First-principles data

## Ru₄CoNi₃ intermetallic (Imm2)
r2SCAN meta-GGA results
enthalpy of formation: 0.19 eV atom⁻¹

## Sn4PbTe5 (I4/mmm)
DFT (PBEsol) results
enthalpy of formation: -0.31 eV atom⁻¹

## PtN₂O₂ (R-3m)
vdW-DF-cx results
enthalpy of formation: -0.51 eV atom⁻¹

## chromium selenide (Cr₃Se₄) (R-3)
DFT (PBEsol) results
enthalpy of formation: -0.49 eV atom⁻¹

## YScOS2 (P4/nmm)
r2SCAN meta-GGA results
enthalpy of formation: -2.79 eV atom⁻¹

## yttrium silver oxide (Y₃AgO) (P4/mbm)
LAK results
remark: doubtful: it includes the strain energy of another functional's geometry
enthalpy of formation: -1.29 eV atom⁻¹

## BiHBrI (P3m1)
DFT-LDA results
remark: doubtful: it includes the strain energy of another functional's geometry
enthalpy of formation: -0.49 eV atom⁻¹

## niobium ruthenium germanide (NbRuGe) (P-6m2)
revTPSS results
enthalpy of formation: -0.49 eV atom⁻¹